DFT-LDA predicts that Cr$_{3}$PbP (P$\bar{4}$2$_{1}$m) (remark: doubtful) has a density of states within about 0.2 eV of the Fermi level of 0.678 states/eV per atom, a spin polarisation near the Fermi level of 29.54 % and a largest spin moment on one atom of 2.286 μB. DFT (PBE) gives Pd6GeSi2 (P-6) (-1.5% biaxial strain in the (0001) plane) (remark: doubtful: the k-mesh, or the interpolation on it, may be too coarse) a density of states within about 0.2 eV of the Fermi level of 0.227 states/eV per atom. In experiments on Sn (I41/amd), the Young's modulus is 45 GPa (293 K). In experiments on Sn (β (tetragonal), I41/amd), the shear modulus is 20.6 GPa. DFT-LDA gives lonsdaleite-type Sn a density of states within about 0.2 eV of the Fermi level of 0.031 states/eV per atom, a shear modulus (Hill average) of 27.84 GPa, a Young's modulus (Hill average) of 69.51 GPa, an elastic constant C11 of 86.64 GPa, an elastic constant C12 of 29.44 GPa and an elastic constant C13 of 20.16 GPa. DFT-LDA predicts that Te (Pm$\bar{3}$m) (-2% biaxial strain in the (001) plane) has a density of states within about 0.2 eV of the Fermi level of 0.536 states/eV per atom, a mean Fermi velocity of 15.94 10⁵ m/s, an energy relative to the unstrained cell of 10.53 meV/atom and a mean in-plane stress, positive in tension of -2.721 GPa. DFT (PBEsol) predicts that delta-Pd$_{2}$Al$_{3}$ (+1.5% biaxial strain in the (11-20) plane) has a density of states within about 0.2 eV of the Fermi level of 0.236 states/eV per atom and a mean in-plane stress, positive in tension of 3.563 GPa. r2SCAN meta-GGA gives Ge$_{2}$ZrSiN$_{4}$ (I$\bar{4}$) a density of states within about 0.2 eV of the Fermi level of 0.161 states/eV per atom. DFT (PBE) gives Bi$_{2}$MnFeO$_{6}$ (P4/mmm) (at 16 GPa) a density of states within about 0.2 eV of the Fermi level of 0.353 states/eV per atom, a spin polarisation near the Fermi level of -42.51 % and a largest spin moment on one atom of 2.935 μB. DFT (PBE) gives CdIn2SnO6 (P-6m2) a density of states within about 0.2 eV of the Fermi level of 0.094 states/eV per atom.